At the first-order quasi-harmonic phonons in HSE06 (with r²SCAN's k-mesh correction) level, Sr₂Ca₂Dy₂NiAl₂O₁₁ (space group C2/m) shows a volume at 300 K with vibrations by HSE06 of 12.17 Å³ per atom and a share of the positive part of the expansion at 300 K that modes with a negative Grüneisen parameter cancel, by HSE06 of 0.00 %. At the HSEsol level, CuSi₂P₃ (space group Cmc2₁) shows a volume of 17.6 Å³ per atom. According to r²SCAN+U, MoBO₃ (space group P6₃22) has a bulk modulus of 192 GPa. At the r²SCAN+U level, K₂Mn₃Fe₂O₁₀ (space group C2/m) (remark: the magnetic order is undecided) shows a net moment of 0.06 μB per atom. In experiments on LiF (rock-salt, Fm-3m), the band gap is 14.0 eV (approximate). According to r²SCANh, wurtzite LiF (space group P6₃mc) has a calculated band gap of 9.68 eV. At the r²SCAN level, V₃Ru₅CuGe (space group R3̄m) shows a shear modulus of 113 GPa and a Young's modulus of 296 GPa. According to r²SCAN, PdCuGe (space group P6̄2m) has a ratio of the second-greatest to the greatest of the three principal plasma energies of 1, a share of sunlight that a flat surface absorbs of 36 %, a transmittance of daylight through a film 10 nm thick of 38 %, a plasmonic quality −ε1/ε2 at 633 nm of 0.54, a reflectance at 633 nm of 60 % and a contrast of the reflectance between polarisations at 633 nm of 1 points. At the ensemble Monte Carlo (on r²SCAN's valleys corrected by HSE06) level, Mg₄InAsSe₄ (space group R3m) (bands: hse06, direction: fastest, kelvin: 300, field: 100, length: 50) shows a maximum drift velocity of electrons of 2.03 10⁷ cm/s, a field at which electrons reach 90% of their maximum velocity of 34 kV/cm, a mean velocity of electrons over their first 50 nm at 100 kV/cm of 3.04 10⁷ cm/s and an electron mobility along the field by Monte Carlo of 860 cm²/(V s). At the HSE06 level, ZnSbAsO₆ (space group P4₂nm) (temperature: 300) shows a lattice thermal conductivity along c at 300 K by the Boltzmann equation in HSE06 of 17.14 W/(m K). According to r²SCAN+rVV10, Rb₂BaPdV₂O₈ (space group P1̄) has a density of 4.74 g/cm³, an energy above competing phases of 34 meV/atom and a cohesive energy of 5.34 eV/atom. According to BSE on r²SCAN, YScO2(O2) (space group Cm) (element: O, site: O3) has a depth of the O K edge's first peak under the conduction band by the Bethe-Salpeter equation of 3.8 eV and a linear dichroism of the O K edge of 14.96 Mb. At the Boltzmann equation in PET-MAD, on a structure that the potential relaxed and DFT didn't level, CsCuO (space group I4/mmm) (temperature: 300) shows a share of the lattice thermal conductivity that is tunnelling between modes at 300 K by the Boltzmann equation in a learned potential of 11.58 %, a share of the heat-carrying phonons' scattering that is by four-phonon collisions at 300 K by the Boltzmann equation in a learned potential of 11.4 %, a free path beyond which half of the heat is carried at 300 K by the Boltzmann equation in a learned potential of 14.5 nm, a lattice thermal conductivity along a at 300 K by the Boltzmann equation in a learned potential of 1.17 W/(m K), a lattice thermal conductivity along b at 300 K by the Boltzmann equation in a learned potential of 1.17 W/(m K) and a lattice thermal conductivity along c at 300 K by the Boltzmann equation in a learned potential of 1.38 W/(m K). At the r²SCAN level, ZnBeSiO₄ (space group R3̄) shows a volume of 10.5 Å³ per atom. At the r²SCAN+U level, Cu₃VO₄ (space group C2) (no spin) shows a density of 5.42 g/cm³. At the r²SCAN level, ZnBe4S5 (space group I-4) shows a net moment of 0.00 μB per atom. According to Boltzmann equation in PET-MAD, on a structure that the potential relaxed and DFT didn't, YBO₃ (space group R3̄c) (temperature: 300) has a share of the lattice thermal conductivity that is tunnelling between modes at 300 K by the Boltzmann equation in a learned potential of 5.46 %, a share of the heat-carrying phonons' scattering that is by four-phonon collisions at 300 K by the Boltzmann equation in a learned potential of 7.3 %, a free path beyond which half of the heat is carried at 300 K by the Boltzmann equation in a learned potential of 15.3 nm, a lattice thermal conductivity along a at 300 K by the Boltzmann equation in a learned potential of 6.70 W/(m K), a lattice thermal conductivity along b at 300 K by the Boltzmann equation in a learned potential of 6.70 W/(m K) and a lattice thermal conductivity along c at 300 K by the Boltzmann equation in a learned potential of 7.31 W/(m K). According to r²SCAN, MgSi5C5 (space group P3m1) has an energy above competing phases of 42 meV/atom. According to r²SCAN, MgZn₄Be₃Te₈ (space group P4̄) has a volume of 26.8 Å³ per atom. According to a fit to the RPA's screening (on r²SCAN's bands), Ga₇AsN₆ (space group R3) has an inverse range of the screening of 1.37 Å⁻¹. At the Boltzmann equation in PET-MAD, on a structure that the potential relaxed and DFT didn't level, HgZnGeTe₄ (space group I4̄) (temperature: 300) shows a share of the lattice thermal conductivity that is tunnelling between modes at 300 K by the Boltzmann equation in a learned potential of 2.58 %, a share of the heat-carrying phonons' scattering that is by four-phonon collisions at 300 K by the Boltzmann equation in a learned potential of 15.3 %, a free path beyond which half of the heat is carried at 300 K by the Boltzmann equation in a learned potential of 85.7 nm, a lattice thermal conductivity along a at 300 K by the Boltzmann equation in a learned potential of 1.60 W/(m K), a lattice thermal conductivity along b at 300 K by the Boltzmann equation in a learned potential of 1.60 W/(m K) and a lattice thermal conductivity along c at 300 K by the Boltzmann equation in a learned potential of 1.78 W/(m K). At the HSE06 level, thortveitite-type In₂Si₂O₇ shows an energy of formation of -2.35 eV per atom. According to r²SCAN, TlAu3S2 (space group Ima2) has a volume of 23.9 Å³ per atom. At the Meep, on r²SCAN with the gap of HSE06 level, Zr₂TiN₄ (space group Pnma) shows a wire-grid extinction ratio at 248 nm of 46.0 dB and a wire-grid transmittance at 248 nm of 39 %. At the Eliashberg theory (on r²SCAN's linear response, with PBEsol's spin-orbit correction) level, RbTi₃Bi₅ (space group P6/mmm) shows a Sommerfeld coefficient γ in r2SCAN, with any correction for spin-orbit coupling of 15.96 mJ/(mol K²), a superconducting temperature by anisotropic Eliashberg theory in r2SCAN, with any correction for spin-orbit coupling of 0.5 K, an electron-phonon coupling λ of 0.43, a superconducting temperature by isotropic Eliashberg theory of 0.4 K, a London penetration depth without defects in r2SCAN, with any correction for spin-orbit coupling of 68 nm and a coherence length without defects in r2SCAN, with any correction for spin-orbit coupling of 1403 nm.